DFT results

PBE0-D3(BJ)//ωB97X-D3(BJ) gives the bimolecular gas-phase exchange Ti(CH3)Cl3 + AlH3 → TiHCl3 + AlH2(CH3) (remark: not checked against measurements) an enthalpy of reaction at 298 K of 17.9 kJ mol⁻¹.
r2SCAN+rVV10//rev-vdW-DF2 gives cyclo[CCCHCHCH] adsorbed on Ni/Si-terminated NiSi(111) precovered with 13.0 Si per nm² (A = 1.16 nm²) (remark: the same calculation in rev-vdW-DF2 missed its lab check on clean surfaces) a ΔE_form (ref. CH4(g) and H2(g)) of 6.26 eV.
r²SCAN gives an O atom (bonded to 3 In and 1 Ga; 3.41 Å from the defect) at an O vacancy (charge 0; the missing O was bonded to 3 In and 1 Ga; nearest metals Ga at 1.7 Å, In at 2.0 Å, In at 2.5 Å, In at 2.7 Å and In at 3.2 Å) in indium gallium oxide (amorphous, 1 In per 1 Ga) (remark: not checked against measurements; a learned potential made the glass; it may ionize in a larger cell; with the core hole its sign may differ) an initial-state O 1s binding energy relative to the average for oxygen in the defect-free film of -0.39 eV and a change in the atom's initial-state O 1s binding energy on introducing the defect of -0.20 eV.
r2SCAN+rVV10 gives a Si atom (in C9H24NO3Si, which has no bond to the surface; bonded to 3 O and C) of reacted (3-aminopropyl)triethoxysilane (turned into C9H24NO3Si (with H from the slab, with no bond to the surface)) on Ru(0001)-(1×1)-H with H in all fcc hollows (coverage 0.63 × 10¹⁴ cm⁻²) (remark: other products may be lower) a shortest Si–O bond length of 1.62 Å, a largest bond length d(Si–O) of 1.65 Å, a r(Si-C) of 1.86 Å and a vertical distance above the highest heavy atom of the adsorbate-free surface of 4.9 Å.
unimolecular rate theory on ωB97M-V//PBE0-D3(BJ) gives gaseous Al(CH3CH(CH2)CH3)2Cl (10 Pa in a N2 background of 100 Pa) (remark: this method missed its lab check on main-group rates) a log10 of the total unimolecular decomposition rate constant in s⁻¹ at 100 °C, one-step channels of -3.5, a log10 of the total unimolecular decomposition rate constant in s⁻¹ at 200 °C, one-step channels of 0.0, a log10 of the total unimolecular decomposition rate constant in s⁻¹ at 300 °C, one-step channels of 2.3, a log10 of the total unimolecular decomposition rate constant in s⁻¹ at 400 °C, one-step channels of 3.9 and a thermal decomposition temperature, defined by k = 0.01 s⁻¹ for total one-step unimolecular decomposition of 135 °C.
r2SCAN-D4/SMD//B3LYP-D4 gives the aqueous cleavage of the Si-O bond of Si(OSi(OH)3)F2-OSi(OH)3 (a cluster model of SiO2) by water (associative pathway in pure water, 3 extra explicit H2O) (remark: this method missed its lab check) a ΔG of the reactant complex vs. separated reactants (25 °C) of -9.3 kJ mol⁻¹, a ΔG‡(TS1) vs. separated reactants (Si–O formation, 25 °C) of 16.8 kJ mol⁻¹, a Gibbs free energy of the first intermediate (adduct) relative to the separated reactants at 25 °C of 15.6 kJ mol⁻¹, a ΔG(IM2) relative to isolated reactants (adduct, T = 25 °C) of 21.0 kJ mol⁻¹, a G(TS3, Si-O breaking + H transfer) − G(separated reactants) at 25 °C of 27.5 kJ mol⁻¹ and a G_rel of the product complex (25 °C, reference: infinitely separated reactants) of 0.8 kJ mol⁻¹.
r2SCAN+SOC predicts that C15 Ir2Lu (r²SCAN geometry) has a ρ₀ × λ, isotropic constant electron mean free path of 25.0 ×10⁻¹⁶ Ω m².
HSE06 gives amorphous indium zinc oxide (In:Zn = 1:5 in atomic ratio) with interstitial hydrogen (150-atom model no. 6, EF = E_CBM, chemical potential from ½H2) (remark: a learned potential made the glass; not checked against measurements; includes a lasting rearrangement of the glass) a ΔEf of OH adjacent to two trapped electrons at its lowest-energy site (q = -1) of 0.50 eV.
ωB97M-V//r2SCAN+rVV10 with a CCSD(T) cluster correction gives the reaction N-H* + GaMe3 → N-GaMe2* + CH4 (first ligand exchange) on β-phase Si3N4(0001) with surface group densities of 6.0 nm⁻² (NH2) and 6.0 nm⁻² (NH) (surface supercell of 1.50 nm²) (remark: r2SCAN+rVV10 missed its lab check on barriers) an energy barrier measured from the adsorbed state of 1.59 eV, a transition-state energy relative to the separated reactants of 0.48 eV and an energy barrier of the reverse surface reaction, from adsorbed products of 1.63 eV.
r²SCAN gives HfO2 in its polar orthorhombic Pca2₁ form with Ce replacing 12.5% of the cations, the dopants placed on neighbouring sites (unstressed Hf28Ce4O64 supercell, single-domain, long axis labelled 1, positive 3 along the polarization relative to the fluorite parent phase) (remark: not checked against measurements) a piezoelectric modulus e33 of -1.42 C/m2, a piezoelectric modulus e31 of -1.80 C/m2, a piezoelectric modulus e32 of -1.45 C/m2, a piezoelectric modulus e15 of -0.24 C/m2 and a piezoelectric modulus e24 of 0.60 C/m2.
LDA gives wz-Al0.67Sc0.33N:Ca,Ti with 2.08% Ca and 2.08% Ti as percentages of all cation sites (fully relaxed, single Al30Sc16TiCaN48 SQS, single domain) (remark: not checked against measurements) a piezoelectric modulus e33 of 2.99 C/m2, a piezoelectric modulus e31 of -0.78 C/m2, a piezoelectric modulus e15 of -0.26 C/m2 and an e31,f of -3.19 C/m2.
RPBE on rescaled r2SCAN geometries gives an unsupported (110) film with a thickness of 0.71 nm, made of Al in Fm-3m (5 atomic layers thick, [001] transport direction, T = 300 K) (remark: not checked against measurements) a ballistic conductance per unit width of 9.17 G₀/nm, a ballistic Landauer conductance per cross-sectional area G/A of 0.989 ×10¹⁵ S/m², a bulk-normalized ballistic conductance per area of 0.647 and a σ/σ_bulk (same constant τ) of 0.585.
scalar-relativistic MP2 predicts that an isolated P⁰–Hf⁰ atom pair (lowest-energy state found, with respect to the isolated atoms) (remark: not checked against measurements; lacks spin-orbit coupling, which matters here) has a pair potential V(r) at r = 1.8 Å of -0.839 eV and a pair potential V(r) at r = 2 Å of -3.574 eV.
rev-vdW-DF2//r2SCAN+rVV10 predicts that SiF2(ads) on bare α-phase Al2O3(0001) (adsorbed as the whole molecule, 0.73 per square nanometre) (remark: not checked against measurements; partly dissociated, with a bond stretched by over 18%; at best metastable, as a reacted form is lower in r2SCAN+rVV10) has an adsorption energy E_ads (negative = exothermic) of -1.82 eV.
r2SCAN molecular dynamics gives one impact of a neutral 25 eV Ar atom on amorphous SiO2 with free OH at a surface density of 1.4 groups/nm² (incidence: normal, impact parameters: 0.34 Å (O, 0.6 Å deep) and 1.46 Å (Si, 1.2 Å deep), slab temperature: 0 K, depth origin: topmost host atom, positive downward) (remark: the total energy wasn't well conserved; one trajectory, not a mean; a learned potential made the glass) an E_kin of the slab at 370.4 fs of 7.21 eV.
transition-state theory with Eckart tunneling on ωB97M-V//ωB97X-D3(BJ) predicts that the gas-phase protolysis Ru(C2H5)Cp(CO)2 + HCl → RuCpCl(CO)2 + C2H6 (remark: this method missed its lab check on rates; one step's saddle wasn't found in DFT) has a log₁₀ reaction probability per collision (100 °C, high-pressure limit) of -14.9, a log₁₀ reaction probability per collision (200 °C, high-pressure limit) of -12.7, a log₁₀ reaction probability per collision (300 °C, high-pressure limit) of -11.2 and a log₁₀ reaction probability per collision (400 °C, high-pressure limit) of -10.1.